Calculated properties

CH<sub>3</sub>OH* → CH<sub>2</sub>OH* + H* on acac-precovered Rh(211) (1.7 acac/nm²), 1.78 nm² cell, acac: acetylacetonate by RPBE//rev-vdW-DF2 (remark: the barrier may be too high, as the path starts above the reactants' lowest state; any barrier to entering the layer is left out) => energy of the transition state relative to the gas-phase reactant 0.37 eV
Mn in place of Al at the RuAl(110) / TaN(0001) (WC-type, Ta-terminated) coincidence interface, A = 1.51 nm² per solute, coincidence lattice of 6:10 surface meshes, azimuthal rotation 24.7°, TaN strained by 1.6% and -0.5% by PBEsol (remark: not checked against measurements; an idealized interface, with no sites tried inside the TaN) => segregation energy from a substitutional site in bulk RuAl (negative if bound) (most stable site) -0.06 eV
GaP (space group F-43m) doped with 7.7×10²⁰ cm⁻³ Te occupying 3.12% of the P sublattice, periodic dopants in charge state q = 0, undoped lattice parameters from r2SCAN, w/o SOC by HSE06 on r2SCAN geometries (remark: not checked against measurements) => band velocity relative to the undoped band's (corrected for the array's band folding, at the Fermi surface) 1.03, spectral weight kept by the unfolded band (at the Fermi surface) 88 %, share of the band on Te (at the Fermi surface) 2.8 %, share of the band on the replaced atom before doping (at the Fermi surface) 1.2 %
GaP, complex of the Ga vacancy and substitutional Te on the P site, charge +1, spin 3/2, about C3v symmetry, nucleus: Ga with 4 P at 2.35 to 2.37 Å, 2.36 Å from the atom with the most spin, mean of 3 alike by r2SCAN on HSE06 geometries (remark: the ground state is unsure) => net spin on the atom (in its Voronoi cell) 0.012 electrons
Al diffusion along the coincidence interface of Ru(0001) with Ta-terminated WC-type TaN(0001), matched at 16:13 surface cells, rotated by 13.9°, TaN strained by 2.2% and 2.2% by RPBE (remark: the same calculation in r2SCAN missed its lab check; an idealized interface) => activation energy including any defect formation (along [2-1-10]) 3.44 eV, activation energy including any defect formation (along [01-10]) 3.44 eV, activation energy in the easiest direction minus the bulk's -1.00 eV, activation energy in the easiest direction minus the bulk's, plus the segregation energy -1.30 eV
a 2-atom Mn cluster on bare MgO(100), lowest form found, unreacted with the surface by rev-vdW-DF2 (remark: the same calculation in r2SCAN+rVV10 missed its lab check) => binding energy per atom against isolated adatoms (positive if bound) 0.29 eV, energy to detach one atom as an isolated adatom 0.57 eV, binding energy per atom against free atoms (positive if bound) 1.15 eV
amorphous In-Ga-Zn-O (In:Ga:Zn = 1:4:1), O atom (of a hydroxyl; neighbours Ga at 1.83 Å (which has 4 O), Zn at 2.01 Å (5 O); H at 1.008 Å; 1.01 Å from the defect) at interstitial H (charge +1; as a hydroxyl; nearest metals Ga at 2.3 Å, Ga at 2.4 Å, Zn at 2.5 Å, Zn at 2.6 Å and Ga at 3.1 Å) by r2SCAN with half a core hole (remark: such values missed their lab check; a learned potential made the glass) => shift of the onset of the O K-edge absorption (relative to the same atom without the defect) 2.01 eV, shift of the centroid of the O K-edge absorption (relative to the same atom without the defect) 1.44 eV
wurtzite GaN (P63mc), Ca on Ga's site next to Mn on Ga's site, in its lowest form at each charge by HSE06 (remark: not checked against measurements) => lowest principal value of the elastic dipole (positive if it expands the crystal) (charge +1, Fermi level at the valence band top) 7.4 eV, middle principal value of the elastic dipole (positive if it expands the crystal) (charge +1, Fermi level at the valence band top) 12.4 eV, highest principal value of the elastic dipole (positive if it expands the crystal) (charge +1, Fermi level at the valence band top) 14.6 eV
Ni(tmeda)Cl2 adsorbed on Ni/Si-terminated NiSi(111) precovered with 7.8 Ni per nm², 1.54 nm² cell, tmeda: tetramethylethylenediamine by rev-vdW-DF2 (remark: an adsorbed state may be short-lived; it may split as it lands) => shortest bond from adsorbate Ni to surface Si 2.31 Å, shortest bond from adsorbate Ni to surface Ni 2.71 Å, shortest bond from adsorbate Cl to surface Ni 2.23 Å, longest Ni-N bond length within the adsorbate 2.27 Å, longest C-N bond length within the adsorbate 1.49 Å, C-C bond length within the adsorbate 1.51 Å
clean Co(0001), ordered monolayer of the alcohol C10H5F17O (R-OH → RO* + ½ H2, R = 1H,1H,2H,2H-perfluorodecyl), 2.72 × 10¹⁴ molecules/cm², 1 per cell by optB88-vdW on rev-vdW-DF2 geometries (remark: not checked against measurements) => reaction energy per molecule (from the uncoated surface and the gas, negative if favourable) -1.84 eV
bulk NiF<sub>2</sub> crystal (P42/mnm), etch reaction NiF2(s) + C2H6(g) → NiF(C2H5)(g) + HF(g) by RPBE//r2SCAN+rVV10 (remark: only r2SCAN+rVV10 has a lab check's verdict; another spin state is close in energy) => overall reaction energy per atom removed 2.42 eV
CH3CHI adsorbed on Ru(0001) precovered with 0.6 cymene per nm², 1.59 nm² cell, cymene: p-cymene by rev-vdW-DF2 => net Bader charge on the adsorbate -0.07 e, work function change on adsorption -0.11 eV, highest harmonic wavenumber of the adsorbate 3027 cm-1
amorphous In-Zn oxide (In:Zn = 1:2), Zn atom (bonded to 4 O at 1.90 to 2.06 Å) (the higher in coupling of 2 such), defect-free, quenched sample 5 by r2SCAN with semicore states (remark: such values missed their lab check; a learned potential made the glass) => quadrupole coupling C_Q of ⁶⁷Zn 22.9 MHz
antipolar o-Hf<sub>0.5</sub>Zr<sub>0.5</sub>O<sub>2</sub> (Pbca) with 6.25% Li cation substitution compensated by 4.69% vacancies on the O sublattice, zero pressure, one Hf<sub>15</sub>Zr<sub>15</sub>Li<sub>2</sub>O<sub>61</sub> SQS by r²SCAN (remark: not checked against measurements) => shortest edge of the pseudocubic cell 5.014 Å, middle edge of the pseudocubic cell 5.118 Å, longest edge of the pseudocubic cell 5.233 Å
clean anatase TiO<sub>2</sub>(101), C atom (bonded to 3 H and Al, and to Ti of the surface) of intact adsorbed AlMe3, θ = 0.86 nm⁻² by r2SCAN ΔSCF on r2SCAN+rVV10 geometries (remark: its lab check passed, but had no case like this) => core-level C 1s binding energy (from the vacuum level of the adsorbate-free surface, calibrated to one measured line) 288.61 eV
single Co adatom on the Ta_0.75Mo_0.25 top layer of Ta(110) by PBEsol (remark: not checked against measurements; functionals disagree on its spin; the added element's arrangement is assumed) => hopping diffusion barrier in the easiest direction 0.737 eV, barrier for exchange with a surface atom 1.069 eV
single Co adatom on the Mo_0.75Cr_0.25 top layer of Mo(110) by RPBE (remark: not checked against measurements; functionals disagree on its spin; the added element's arrangement is assumed) => hopping diffusion barrier in the easiest direction 0.572 eV, barrier for exchange with a surface atom 1.422 eV
O vacancy near the interface of HfO<sub>2</sub>/SiO<sub>2</sub> on the (110) surface of Si, 1.2 Å deep in a-SiO<sub>2</sub> from interface 1 with the top (110) surface of Si, 2-fold Si-coordinated site by TASK (remark: one site in one model; the defect moves or rebonds away from this site; a charge may be bound only by the small cell; the same calculation in HSE06 missed its lab check) => effective correlation energy U (charge -1) 0.52 eV
clean Si-Co-Si trilayer-terminated CoSi<sub>2</sub>(111), surface Si atom (bonded to 3 Co and 3 Si, and to N of the adsorbate; level with the adsorbate-free surface's top heavy atom) beside intact adsorbed HNEtMe, θ = 0.91 nm⁻² by r2SCAN+rVV10 => shortest bond length Si-Co 2.27 Å, longest bond length Si-Co 2.30 Å, shortest bond length Si-Si 2.58 Å, longest bond length Si-Si 2.59 Å, bond length Si-N (to the adsorbate) 1.96 Å
Ge(100)-2×1 saturated with one SH and one H per dimer (SH groups aligned on one side of the row), band of the rock of CH3 bonded to N (mixed with the antisymmetric N-C stretch of CH3 bonded to N; the 3rd highest in wavenumber of 3 such; 6 modes per cell) at the reacting site after the step S-H* + Hf(NMe2)4 → S-Hf(NMe2)3* + HNMe2, lateral cell size 1.3 nm² by rev-vdW-DF2 (remark: the product may have lower forms) => harmonic wavenumber (intensity-weighted mean) 1051 cm-1
CoAl (#221), isotropic in-plane tensile strain, (110) orientation, out-of-plane lattice spacing optimized by r²SCAN (remark: run without spin, though a magnetic state lies lower at the highest stress) => mean in-plane true stress (at 0.8% biaxial strain) 3.45 GPa, mean in-plane true stress (at 2% biaxial strain) 8.07 GPa, mean in-plane true stress (at 4% biaxial strain) 14.4 GPa, mean in-plane true stress (at 6% biaxial strain) 19.3 GPa, mean in-plane true stress (at 8% biaxial strain) 22.8 GPa, mean in-plane true stress (at 10% biaxial strain) 25.4 GPa
bare non-crystalline InGaZnO<sub>4</sub>, one impact of a neutral 25 eV Ar atom, normal incidence, impact line 0.86 Å from an O atom 2.0 Å below the top and 1.02 Å from a Zn atom 2.0 Å below the top, slab at 0 K by RPBE on r2SCAN geometries (remark: not checked against measurements; one trajectory, not a mean; a learned potential made the glass) => lasting energy change (of the relaxed slab and whatever left it, at rest, over the untouched slab and the free projectile) 1.64 eV
cubic In<sub>2</sub>O<sub>3</sub>, complex of substitutional Zn on the In site and substitutional Zn on the In site, charge -1, spin 1/2, on the In site with 6 O at a mean 2.18 Å and the In site with 6 O at a mean 2.19 Å, about C1 symmetry, nucleus: In with 6 O at 2.13 to 2.25 Å, 2.25 Å from the atom with the most spin by PBEsol on HSE06 geometries (remark: this charge is never the stable one) => quadrupole coupling eQVzz/h of ¹¹⁵In 136 MHz, net spin on the atom (in its Voronoi cell) -0.002 electrons
migration of the O atom from a deeper site toward the Sc-terminated (010) surface of ScSi, c < a < b setting, O overlayer of 10.3 nm⁻² (6/cell), least-bound adatom moving from its lowest-energy site at 2.15–4.3 Å depth to its lowest-energy site at ≤ 2.15 Å, the rest remaining on the surface by RPBE on rescaled rev-vdW-DF2 geometries (remark: not checked against measurements; a whole plane shifted sideways, so it may depend on the slab's size; the saddle leads to a state with a displaced host atom) => overall barrier (without zero-point energy) 0.62 eV
HfO<sub>2</sub> (#29), complex of an interstitial H atom and substitutional Ti on the Hf site, charge -3, spin 1, about C1 symmetry, nucleus: Hf with 7 O at 2.05 to 2.22 Å, 3.46 Å from the atom with the most spin by PBEsol on HSE06 geometries (remark: the electron may be partly the host's own) => net spin on the atom (in its Voronoi cell) 0.017 electrons
C (#227), substitutional Rh dopant, charge 0, spin 1/2, about C3v symmetry, nucleus: Rh with 12 C at 1.83 to 2.57 Å, part of the defect, 1.83 Å from the atom with the most spin by DD-PBE0 on HSE06 geometries => net spin on the atom (in its Voronoi cell) 0.284 electrons
clean rutile SnO<sub>2</sub>(110) slab, ordered monolayer of the sulfonic acid C8H18O3S (R-SO3H → RSO3* + H*, R = octyl, H* on a surface anion), 4.66 × 10¹⁴ molecules/cm², 2 per cell by rev-vdW-DF2 (remark: this kind of calculation missed its lab check; sensitive to the slab's thickness; such changes were mostly too negative; not every molecule is bonded to the surface) => change in work function on coating (the step in the vacuum level, with no band bending) -0.77 eV
Hf on Zn's site near the interface of amorphous HfO2 on amorphous InGaZn4O7, 2.1 Å into the amorphous InGaZn4O7 from interface 1, at a site bonded to 4 O by HSE06 (remark: one site in one model) => net spin moment (charge state +2) 0.00 μB, length of the Hf atom's shortest bond, to O (charge state +2) 2.034 Å, intrinsic atomic orbital (IAO) charge of the Hf atom (charge state +2) 1.50 e
gaseous tBu, name: tert-butyl radical by G0W0@ωB97X-D3(BJ)//ωB97X-D3(BJ) (remark: not checked against measurements) => binding energy of occupied level 7 (counted from the highest, with levels of like energy grouped) 15.2 eV, binding energy of occupied level 8 (counted from the highest, with levels of like energy grouped) 15.5 eV, binding energy of occupied level 9 (counted from the highest, with levels of like energy grouped) 17.5 eV, binding energy of occupied level 10 (counted from the highest, with levels of like energy grouped) 18.1 eV, binding energy of occupied level 11 (counted from the highest, with levels of like energy grouped) 22.5 eV, binding energy of occupied level 12 (counted from the highest, with levels of like energy grouped) 25.2 eV
zero-bias junction of FE Hf<sub>0.5</sub>Zr<sub>0.5</sub>O<sub>2</sub>(001) (Pca2_1) with O-terminated IrO<sub>2</sub>(100) on both sides, 8 cation planes thick, ordered alloy, rutile IrO2 strained to fit the film, abrupt single-domain model, polarization counted from cubic fluorite, with 1 O added for each outermost cation at its top interface by RPBE on r2SCAN+rVV10 geometries (remark: not checked against measurements; carriers spilled into the film in r2SCAN+rVV10, so barriers and fields reflect a pinned band edge, not the interface) => difference between the polarities in the two interfaces' mean electron barrier (polarized up minus down) 1.46 eV
a-InZnO (In:Zn = 1:1), O atom (bonded to 3 In and 1 Zn; 3.41 Å from the defect) at interstitial H (charge -1; as H on metal; nearest metals Zn at 1.6 Å, In at 2.0 Å, Zn at 2.4 Å, Zn at 2.7 Å and Zn at 3.1 Å) by r²SCAN (remark: not checked against measurements; a learned potential made the glass; usually not the lowest form at this charge; includes a lasting rearrangement of the glass; without the cell's charged background, about 0.2 eV higher per unit of positive charge; with the core hole its sign may differ) => initial-state O 1s binding-energy shift (relative to its element's mean in the defect-free film) 0.00 eV, initial-state O 1s binding-energy shift (relative to the same atom without the defect) -0.45 eV
reaction AlH2(Me-amd)* → AlH(Me-amd)* + H* on Al/Cu-terminated θ-CuAl2(101), Me-amd: N,N'-dimethylacetamidinate by RPBE//rev-vdW-DF2 (remark: this method puts whole depositions too far uphill) => reaction energy (each species adsorbed separately) -0.33 eV